DFT results

Q: What does r2SCAN+D3(BJ) give for Nb2S6W (space group P-6m2, no. 187) (under 1.5 GPa)?
A: The V/N is 19 A^3/atom.

Task: estimate the rev-vdW-DF2 result for CrOBrCl3 (space group P1).
Answer: V/N 21 A^3/atom

Task: estimate the SevenNet-0 (machine-learned potential) result for GaO3Sc (space group Cmcm, no. 63).
Answer: V/N 10 A^3/atom

Task: estimate the GGA-PBEsol result for ZrVN2 (space group P3m1) (+2% biaxial strain in the (0001) plane).
Answer: V/N 10 A^3/atom